According to rev-vdW-DF2 on r²SCAN+rVV10 geometries, the reaction C=C + H2O → C(OH)-CH of one molecule with one C=C bond in hydrogen-containing amorphous carbon (36 at.% H, cell formula C96H54) (lowest found in a search over such bonds) (remark: the same calculation in r2SCAN+rVV10 missed its lab check on reaction energies; the glass is a bond-switching model) has a ΔrE relative to the infinitely separated molecule and glass, negative if exoergic of -0.76 eV. According to HSE06-D3(BJ)//r²SCAN+rVV10, the reaction O-H* + SiMe2Cl2 → O-SiMe2Cl* + HCl (SiMe2Cl2 = dichlorodimethylsilane) on amorphous SiO2 with 4.1 OH/nm² (1.45 nm² cell) (remark: not checked against measurements; one patch of a glass that a learned potential made; the reference surface relaxed to a lower form; the slab has a lower form) has a reaction energy to the adsorbed products, relative to the separated reactants of -0.69 eV, a ΔE_rxn (separated reactants → separated products) of -0.42 eV and a byproduct desorption energy, E_des of 0.27 eV. According to RPBE//rev-vdW-DF2, cyclo[CCCH2CHCHCHCH2CH](ads) + O(ads) → cyclo[CCCH2CHCHCCH2CH](ads) + OH(ads) on Rh(211) (remark: not checked against measurements) has a ΔrE for separately adsorbed species of 0.63 eV. According to optB88-vdW//rev-vdW-DF2, the reaction RuCp2* + O* → Ru(cyclo[CCHCHCHCH])(Cp)* + OH* on Ru(10-11) (remark: this method puts whole depositions too far uphill) has a ΔrE for separately adsorbed species of -2.37 eV. According to rev-vdW-DF2, *CH2C(C)O → *CHC(C)O + *H over Mo(111) (remark: not checked against measurements) has a ΔrE for separately adsorbed species of -0.11 eV. At the rev-vdW-DF2 level, MoO(OH)Br2* + H* → MoOBr2* + H2O* on the Mo/N-terminated β-Mo2N(001) surface (remark: this method puts whole depositions too far uphill) shows a ΔrE for separately adsorbed species of 1.54 eV. According to HSE06-D3(BJ)//r²SCAN+rVV10, the reaction RuCp2 → Ru(C5H5)* + C5H5* (RuCp2 = bis(cyclopentadienyl)ruthenium) on amorphous TiO2 with 4.1 OH per nm² (1.46 nm² cell) (remark: not checked against measurements; one patch of a glass that a learned potential made; the product is barely a minimum) has a reaction energy to the adsorbed products, relative to the separated reactants of 1.22 eV. At the RPBE//rev-vdW-DF2 level, the elementary step CHCHCHCHC* → CCHCHCHC* + H* on the Al-terminated (110) surface of γ-TiAl (remark: not checked against measurements) shows a ΔrE for separately adsorbed species of -0.41 eV. At the rev-vdW-DF2//r²SCAN+rVV10 level, the reaction PHC(CH3)3* → PC(CH3)3* + H* (decomposition of an adsorbed fragment; the group's H moves to a surface Si atom that is three or more bonds from its site, and its P atom bonds to a surface Si atom that is two bonds from its site) at the two atoms of one dimer (Si-PHC(CH3)3 and Si-H) on otherwise clean Si(001)-2×1 (2.36 nm² cell) (remark: not checked against measurements) shows a ΔrE of -0.31 eV and a reaction energy to the product, at the best site found of -0.57 eV. According to optB88-vdW//rev-vdW-DF2, the fragmentation of adsorbed CH3N(CH)CH3 into N(CH3)2 and CH adspecies on Al-terminated Al3Ti(110) (remark: not checked against measurements) has a ΔrE for separately adsorbed species of -0.89 eV. According to optB88-vdW//rev-vdW-DF2, the reaction ZrCl2* + H* → ZrCl* + HCl* on Si-terminated ZrSi2(021) (axes c < a < b) (remark: this method puts whole depositions too far uphill) has a ΔrE for separately adsorbed species of 2.07 eV. At the RPBE//r²SCAN+rVV10 level, the reaction SiMe3(NMe2) → C5H14NSi* + H* (by C-H scission, with the H going to the surface's N; SiMe3(NMe2) = (dimethylamino)trimethylsilane) on pristine (100) surface of TiN (1.16 nm² cell) (remark: not checked against measurements) shows a reaction energy to the adsorbed products, relative to the separated reactants of 1.79 eV. At the RPBE//rev-vdW-DF2 level, CCCC(a) → 2 C2(a) over the Al/Ni-terminated NiAl(110) facet (remark: not checked against measurements) shows a ΔrE for separately adsorbed species of -0.49 eV. According to r²SCAN+rVV10, the reaction C2H5S* → C2H4 + SH* at a full inhibitor layer of ethanethiol (bound by EtSH → C2H5S* + ½ H2; 6.1 per nm²) on W(110) (clean surface) (1.48 nm² cell) (remark: this method missed its lab check on layers' densities and losses) has a ΔE_rxn to the separated products of 1.35 eV. According to optB88-vdW//rev-vdW-DF2, *SiClF2 → *SiClF + *F on TaSi2(10-12) (Si-terminated) (remark: not checked against measurements) has a ΔrE for separately adsorbed species of 0.36 eV. At the r²SCAN+rVV10//rev-vdW-DF2 level, the reaction AlCpCl2* → AlCpCl* + Cl* on Al/Ir-terminated IrAl(110) (remark: this method puts whole depositions too far uphill) shows a ΔrE for separately adsorbed species of 0.01 eV. According to rev-vdW-DF2, the reaction Al(CH3)(Cp)* → Al(CH3)* + (Cp)* on Al/Rh-terminated RhAl(110) (remark: this method puts whole depositions too far uphill) has a ΔrE for separately adsorbed species of 0.01 eV. At the r²SCAN on r²SCAN+rVV10 geometries level, the reaction Si-N + HF → Si-F + H-N of one molecule with one Si-N bond in hydrogenated amorphous silicon nitride (a-SiN:H, 20 at.% H, Si44N62H26 supercell) (at one 1.76 Å bond picked as typical, with the attacked Si bonded to 4 N, and the leaving N to 1 H and 2 Si at angles of 103° and 121° to the bond) (remark: the same calculation in r2SCAN+rVV10 missed its lab check on reaction energies; the glass is a bond-switching model; the attacked bond doesn't fully break) shows a ΔrE relative to the infinitely separated molecule and glass, negative if exoergic of 0.23 eV. At the RPBE//rev-vdW-DF2 level, *NH2N → *NHN + *H over Ir(211) (remark: not checked against measurements) shows a ΔrE for separately adsorbed species of -0.36 eV. At the HSE06-D3(BJ)//r²SCAN+rVV10 level, the reaction PhCOOH → C7H5O2* + H* (by O-H scission; PhCOOH = benzoic acid) on amorphous Al2O3 with 7.2 OH/nm² (1.11 nm² cell) (remark: not checked against measurements; one patch of a glass that a learned potential made; other bonds change too; the slab has a lower form) shows an annealed-surface reaction energy, separated reactants to adsorbed products of -1.77 eV. At the rev-vdW-DF2 level, the surface step CoCl2* + H* → CoCl* + HCl* on the Co/Si-terminated (100) face of CoSi (remark: this method puts whole depositions too far uphill) shows a ΔrE for separately adsorbed species of 1.40 eV. At the rev-vdW-DF2//r²SCAN+rVV10 level, the reaction [C6H6N]* + Ru(tmm)(CO)3 → [C6H6N]Ru(tmm)(CO)2* + CO (Ru(tmm)(CO)3 = tricarbonyl(trimethylenemethane)ruthenium) at a full inhibitor layer of aniline (bound by aniline + OH* → C6H6N* + H2O; 2.3 per nm²) on hydroxylated m-ZrO2(-111) with 4.5 bridging OH/nm² (1.33 nm² cell) (remark: not checked against measurements) shows a reaction energy to the adsorbed products, relative to the separated reactants of 0.85 eV. According to ωB97M-V//r²SCAN+rVV10, the reaction N-H* + MoO2Cl2 → N-MoO2Cl* + HCl at a full inhibitor layer of butyltrihydroxysilane (bound by Si(nBu)(OH)3 + NH2* → SiC4H11O3* + NH3; 3.4 per nm²), less one molecule per cell, on NH2/NH-terminated amorphous Si3N4 (4.3 NH2/nm², 4.3 NH/nm²) (1.16 nm² cell) (remark: not checked against measurements; its edge-sharing tetrahedra may be unusually reactive; one patch of a glass that a learned potential made; the reference layer relaxed to a lower form; the separated products may be too high; the slab has a lower form) has a ΔE_rxn (separated reactants → separated products) of -0.01 eV. According to PBE0-D3(BJ) on r²SCAN+rVV10 geometries, the reaction Si-CH3 + NH3 → Si-NH2 + CH4 of one molecule with one Si-CH3 bond in organosilicate glass (SiCOH) with one methyl group to three Si (modelled as Si30C10O55H30) (at one 1.83 Å bond picked as typical, with the attacked Si bonded to 3 O and 1 C, and the leaving C to 3 H and 1 Si at angles of 109°, 111° and 112° to the bond) (remark: the same calculation in r2SCAN+rVV10 missed its lab check on reaction energies; the glass is a bond-switching model) has a reaction energy (relative to the gas-phase molecule and pristine glass, by-product in the gas phase, negative if exothermic) of -0.62 eV. At the optB88-vdW//rev-vdW-DF2 level, *SiHF → *SiF + *H on NbSi2(10-12) (Si-terminated) (remark: not checked against measurements; the surface itself rearranges) shows a ΔrE for separately adsorbed species of -0.26 eV. According to rev-vdW-DF2, SiCl4* dissociation into SiCl3* and Cl* on the Si-terminated C49-TiSi2(021) surface (a < c < b) (remark: not checked against measurements) has a ΔrE for separately adsorbed species of -1.21 eV. At the r²SCAN+rVV10 level, the reaction [C2H3O2]* + MoCl5 → Cl* + [C2H3O2]MoCl4* at a full inhibitor layer of acetic acid (bound by AcOH → C2H3O2* + ½ H2; 7.2 per nm²), less one molecule per cell, on bare Pt(111) (1.67 nm² cell) (remark: not checked against measurements; a product has no bond to the surface, and might desorb) shows a reaction energy to the adsorbed products, relative to the separated reactants of -1.69 eV. At the RPBE//rev-vdW-DF2 level, the elementary step SiH3N(CH3)2* + * → SiH2N(CH3)2* + H* on tetragonal WSi2(112) with Si termination (remark: not checked against measurements) shows a ΔrE for separately adsorbed species of -1.12 eV. According to rev-vdW-DF2, the reaction Al(Me-amd)(CH3)* → Al(Me-amd)* + CH3* on Al-terminated RuAl(100) (Me-amd: N,N'-dimethylacetamidinate) (remark: this method puts whole depositions too far uphill) has a ΔrE for separately adsorbed species of 0.36 eV. According to rev-vdW-DF2, *CH3C(CH3)N → *CH3C(CH2)N + *H on Al3Ta(110) (Al-terminated) (remark: not checked against measurements) has a ΔrE for separately adsorbed species of 0.64 eV. According to RPBE//rev-vdW-DF2, the reaction IrF6* + Si* → IrF5* + SiF* on Si-terminated IrSi(011) (axes b < a < c) (remark: this method puts whole depositions too far uphill) has a ΔrE for separately adsorbed species of -2.14 eV. According to r²SCAN on r²SCAN+rVV10 geometries, the reaction Si-F + H2O → Si-OH + HF of one molecule with one Si-F bond in fluorosilicate glass (SiOF) with 7% F (modelled as Si36F8O68) (at one 1.58 Å bond picked for a low product, with the attacked Si bonded to 1 F and 3 O, and the leaving F to 1 Si) (remark: the same calculation in r2SCAN+rVV10 missed its lab check on reaction energies; the glass is a bond-switching model) has a reaction energy (relative to the gas-phase molecule and pristine glass, by-product in the gas phase, negative if exothermic) of 0.29 eV.